DFT results

trigonal Ba$_2$In$_3$GaO$_8$ in P3, #143 by PBEsol => theoretical band gap 1.6 eV
trigonal Hg$_2$BeTe$_3$ in P$\bar{3}$m1, #164 by r²SCAN => theoretical band gap 0.0 eV
monoclinic Fe$_2$PtPd$_4$Ni$_5$ in Pm, #6, +0.75% (001) biaxial strain by PBEsol => net spin moment 0.9 Bohr magnetons per atom
trigonal cadmium hexafluorozirconate in P$\bar{3}$1c, #163 by SevenNet-l3i5 (machine-learned potential) => B$_0$ 14 GPa
LaAu2GeSb in P4/nmm by LDA => density of states N(E) averaged over approximately E$_F$ ± 0.2 eV 0.337 states/eV per atom
tetragonal Hf$_2$Pt$_2$Co$_2$ZnGa in P$\bar{4}$m2, #115, under uniaxial strain of +2.25% in the [110] direction by PBEsol => ⟨ε$_⊥$⟩ -1.345 %
hexagonal Y$_2$CN$_2$O$_2$ in P6$_3$/mmc, #194 by BEEF-vdW => theoretical band gap 4.1 eV
hexagonal molybdenum ditelluride in P$\bar{6}$m2, #187, 2 GPa by rev-vdW-DF2 => median photon energy hν for optical transitions 2.966 eV
trigonal MoPt$_2$Se$_5$Te in P3m1, #156 by HSE06 (remark: doubtful: it includes the strain energy of another functional's geometry) => ΔE$_f$ -0.3 eV per atom
tetragonal Ca$_2$NiAu$_3$Ga$_4$ in P$\bar{4}$m2, #115, +2.4% (100) biaxial strain by r²SCAN+rVV10 => average volume per atom 19 Å³/atom
Ti6Al2O in P-3m1, at 9 GPa by PBEsol => reflectivity at 589 nm 55.16 %, refractive index at a wavelength of 589 nm 3.307, k (589 nm) 3.309, refractive index at a wavelength of 193 nm 1.447, k (193 nm) 1.987
BaSrO4 in C2/m, at 8 GPa by sX-LDA => theoretical direct gap E$_g$,dir 4.028 eV, median photon energy hν for optical transitions 11.78 eV
Li2TeI6 in R-3 by rVV10 => average volume per atom 35 Å³/atom
tetragonal Y$_2$Co$_4$Si$_3$P in P4mm, #99, moments aligned ferromagnetically by PBEsol => net spin moment 0.1 Bohr magnetons per atom
rhombohedral Ag$_3$HfF$_7$ in R3m, #160 by PBEsol => theoretical direct gap E$_g$,dir 1.303 eV
triclinic C$_9$H$_5$N in P$\bar{1}$, #2, +0.75% (001) biaxial strain by HLE16 (remark: doubtful) => conduction-band effective mass 3.60 m0
hexagonal Sc$_3$YN$_2$ in P6$_3$/mmc, #194, 2 GPa by PBEsol => average volume per atom 16 Å³/atom
tetragonal V$_7$Co in I4/mmm, #139 by vdW-DF2 => average volume per atom 14 Å³/atom
CsCl-type BaO in Pm-3m by HSE06 => average volume per atom 18 Å³/atom
tetragonal PdIn$_5$ in P4/mmm, #123, under uniaxial strain of +0.75% in the [110] direction by optB88-vdW => density of states N(E) averaged over approximately E$_F$ ± 0.2 eV 0.377 states/eV per atom
orthorhombic InAl$_5$P$_6$ in C222, #21 by GFN1-xTB (tight binding) => average volume per atom 22 Å³/atom
CdP2 in Pna21, at 4 GPa by HSE06 => conduction-band effective mass 0.47 m0
triclinic C$_{10}$H$_{12}$N$_2$O$_8$S$_2$ in P$\bar{1}$, #2, 1.5 GPa by r²SCAN+D3(BJ) => theoretical direct gap E$_g$,dir 3.893 eV
orthorhombic MnFe$_2$PtCo$_2$ in Cmmm, #65 by PET-OMat-S (machine-learned potential) => ΔE$_f$ -0.1 eV per atom
rhombohedral Mn$_3$Sn$_2$Se$_2$ in R$\bar{3}$m, #166, moments aligned ferromagnetically by HSE06 => theoretical band gap 0.0 eV
triclinic C$_{52}$H$_{46}$S$_4$ in P$\bar{1}$, #2 by LDA (remark: doubtful: it includes the strain energy of another functional's geometry) => ΔE$_f$ 0.0 eV per atom
tetragonal Mn$_2$IrCo$_2$PtAl$_2$ in P$\bar{4}$m2, #115 by PBEsol+SOC => density of states N(E) averaged over approximately E$_F$ ± 0.2 eV 0.353 states/eV per atom, max. atomic spin moment m$_s$ 3.182 μ_B, largest magnitude of the atomic orbital moment μ$_L$ 0.048 μ_B
tetragonal Pb$_2$NiO$_3$F in P4/nmm, #129 by optB86b-vdW => net spin moment 0.0 Bohr magnetons per atom
Mg4La2NdAg4 in Immm by MACE-MPA-0 (machine-learned potential) => average volume per atom 25 Å³/atom
trigonal TaZrSTe$_3$ in P3m1, #156 by rVV10 => ΔE$_f$ -0.7 eV per atom
orthorhombic RhPS in Pmn2$_1$, #31 by PBEsol+DMFT => theoretical band gap 0.7 eV
hexagonal Ta$_3$GaC$_2$ in P6$_3$/mmc, #194 by PET-OMAD-S (machine-learned potential) => softest optical mode frequency at q = 0 (negative if unstable) 46.92 cm^-1